Calculated properties

Within r2SCAN on HSE06 geometries, Na substituting for Al in aluminum nitride (charge 0, spin 1, about Cs symmetry, nucleus: Al with 4 N at 1.87 to 1.88 Å, 1.88 Å from the atom with the most spin, mean of 2 alike) (remark: the isotropic part lacks core polarization) is found to have an isotropic ²⁷Al hyperfine coupling a of -14.1 MHz and an axial ²⁷Al hyperfine coupling b (A∥ = a + 2b) of 0.37 MHz.
Within ωB97X-D3(BJ), gas-phase ligand exchange between PtH3F3 and BH3 to form PtH4F2 and BH2F (remark: a species has a lower, rearranged form) is found to have a Pt-F distance (reacting bond in the first reactant) of 1.92 Å, a Pt-F Mayer bond order (reacting bond in the first reactant) of 0.74 and a Hirshfeld charge on the Pt in the first reactant of 0.66 e.